Calculated properties

B3LYP-D3(BJ) energies with OrbMol vibrations in transition-state theory and a hole-coating simulation gives SiH$_2$(N$_1$CCCCC$_1$)$_2$ (100 °C) a log10 of the fractional coverage θ on the less reactive surface of -8.96.